Calculated properties

| crystal | space group | system | functional | result |
|---|---|---|---|---|
| rhombohedral Co-Pt-Ni compound Co<sub>2</sub>PtNi<sub>2</sub> | R3m | +2.4% biaxial strain in the (11-20) plane | DFT (PBEsol) | density of states within about 0.2 eV of the Fermi energy 1.266 states/eV per atom; spin polarization near the Fermi level -72.65 %; largest on-site spin moment 1.807 μB; strain-induced change in total energy 18.89 meV per atom; average in-plane stress (tensile positive) 10.36 GPa |
| monoclinic MoP<sub>2</sub> (molybdenum phosphide) | C2/m | +3% biaxial strain in the (001) plane, other dimensions held | DFT (PBE) | density of states within about 0.2 eV of the Fermi energy 0.320 states/eV per atom; strain-induced change in total energy 30.90 meV per atom; average in-plane stress (tensile positive) 10.39 GPa |